Q: What does transition-state theory on HSE06-D3(BJ)//r2SCAN+rVV10 (no better than guessing on published processes) give for the initial uptake of SiCl4 with no inhibitor on bare Si(100), with buckled dimers (p(2×2)) versus methylated amorphous SiO2 (a model of SiOCH), with 2.8 Si-CH3 and 1.4 OH per nm² (at 10 Pa precursor) (remark: r2SCAN+rVV10 missed its lab check on sticking probabilities; first steps on ideal surfaces, not a film's selectivity; one patch of a glass that a learned potential made; the slab may have a lower form; this approach missed its lab check on selectivity; uptake on bare Si may be too low)?
A: The common logarithm of the uptake rate on bare Si normalized to that on SiOCH at 400 °C is 6.2, the common logarithm of the uptake rate on bare Si normalized to that on SiOCH at 500 °C is 5.6 and the common logarithm of the uptake rate on bare Si normalized to that on SiOCH at 600 °C is 5.0.